DFT results

Formula	System	Method	Remark	Fermi level above the amorphous InGa3Zn2O8 VBM at which charge states +4 and +3 have equal formation energy [eV]
defect complex of C_O and H near the interface of amorphous Al2O3 on amorphous InGa3Zn2O8	at a depth of 1.0 Å in amorphous InGa3Zn2O8 from interface 1	HSE06 hybrid DFT	one site in one model; a metastable level; the glass itself may hold the carrier; the passivant doesn't stay bonded at the defect; a nearby site is lower; a lower state of another sort isn't counted; includes a wider rearrangement of the stack; an unsure charge correction; this method missed its lab check	2.65